Simulation summary

r²SCAN+rVV10 with HSE06 band edges predicts that a GaAs (111)A/TlErS2 (0001) heterostructure, lattice match 2 (remark: 4f levels left out) has a valence band offset of GaAs with respect to TlErS2 of -0.0712 eV and a conduction band offset of GaAs with respect to TlErS2 of -0.578 eV. r²SCAN+rVV10 gives Pt (111) on cubic ZrO2 (111), lattice match 2 a minimum atom–atom distance between film and substrate of 2.08 Å and an interface dipole potential step ΔV of 0.961 eV. r²SCAN+rVV10 predicts that CaTiO3 (001) on YScO3 (100) has a work of separation per unit area of 2.92 J m⁻², a minimum atom–atom distance between film and substrate of 1.95 Å and an interface dipole potential step ΔV of 0.134 eV. r²SCAN+rVV10 with HSE06 band edges predicts that R-3m Sb(0001) on P-3m1 MgBr2(0001), fit 2 (remark: this method failed a lab check: a barrier's change between two metals on one substrate) has an n-type Schottky barrier of 1.87 eV and a p-type Schottky barrier of 3.59 eV. r2SCAN predicts that NiZnAl2 (space group P4/mmm) has a magnetic moment per atom of 0.00 μB per atom. r²SCAN+rVV10 with HSE06 band edges gives C2/c BiO2(100) on R-3c InF3(01-12) a valence band offset of BiO2 with respect to InF3 of 5.75 eV and a conduction band offset of BiO2 with respect to InF3 of 1.62 eV. r²SCAN+rVV10 predicts that hexagonal CdS (10-10) on KNdTe2 (0001) has a work of separation per unit area of 0.253 J m⁻², a minimum atom–atom distance between film and substrate of 3.14 Å and an interface dipole potential step ΔV of 1.91 eV. HSE06 + spin-orbit coupling gives the junction between In0.75Ga0.25As0.8125Sb0.1875 and AlAsSb (Sb fraction 0.875), (001) orientation, at the in-plane lattice constant of InAs a conduction band offset of AlAs0.125Sb0.875 with respect to In0.75Ga0.25As0.8125Sb0.1875 of 1.27 eV, a valence band offset of In0.75Ga0.25As0.8125Sb0.1875 with respect to AlAs0.125Sb0.875 of 0.0648 eV, a theoretical energy gap of In0.75Ga0.25As0.8125Sb0.1875 of 0.164 eV and a theoretical energy gap of AlAs0.125Sb0.875 of 1.50 eV. HSE06 + spin-orbit coupling predicts that In0.375Ga0.625As/Al0.5Ga0.5As on GaAs(001) has a conduction band offset of Al0.5Ga0.5As with respect to In0.375Ga0.625As of 0.696 eV, a valence band offset of In0.375Ga0.625As with respect to Al0.5Ga0.5As of 0.438 eV, a theoretical energy gap of In0.375Ga0.625As of 0.823 eV and a theoretical energy gap of Al0.5Ga0.5As of 1.96 eV. r²SCAN+rVV10 gives NaCl (100) on ZnAl2Se4 (100) a work of separation per unit area of 0.147 J m⁻², a minimum atom–atom distance between film and substrate of 3.31 Å and an interface dipole potential step ΔV of 0.00390 eV. r²SCAN+rVV10 with HSE06 band edges predicts that the FeSn2 (110)/SrSb2O6 (11-20) interface (remark: this method failed a lab check: a barrier's change between two metals on one substrate) has an n-type Schottky barrier of 1.09 eV and a p-type Schottky barrier of 3.76 eV. r²SCAN+rVV10 gives AgBr (100) on BaTe3 (001) a work of separation per unit area of 0.333 J m⁻², a minimum atom–atom distance between film and substrate of 2.91 Å and an interface dipole potential step ΔV of 0.213 eV.